First-principles data

## Y2PdAg (Fm-3m, #225), Zn_Ag, sublattice concentration 1/8
r²SCAN+SOC results
density of states within about 0.4 eV of the Fermi level: 0.636 states/eV per atom

## IrGe2 (Fm-3m, #225), (110) surface, 16.7 Å thick film
DFT (PBEsol) results
density of states within about 0.2 eV of the Fermi level: 0.439 states/eV per atom

## YS2 (P2_1/c, #14), (001) surface, 7.7 Å thick film
DFT (PBEsol) results
ionization energy: 6.2 eV

## Cs2Rb2ZnBi2 (R-3m)
r²SCAN+SOC results
hole mass (harmonic mean over directions): 1.376 m_e

## SrTi4O8 (R-3m, #166), Hf_Ti (site 1 of 2), sublattice concentration 1/8
rev-vdW-DF2 results
density of states within about 0.4 eV of the Fermi level: 0.635 states/eV per atom

## LaRh4Sn6 (I-42m, #121), (001) surface, 14.4 Å thick film
r²SCAN+SOC results
work function: 4.7 eV

## Cu2HgSnSe3Te (Cm), neutral Sn-on-Hg antisite, 32-atom cell, from the pure elements
r²SCAN+SOC results
remark: doubtful: it includes the strain energy of another functional's geometry
formation energy: 0.7 eV

## Pd3Ge4 (R-3m)
MACE-MPA-0 (machine-learned potential) results
lowest optical phonon at the zone centre (negative if imaginary): 52.66 cm⁻¹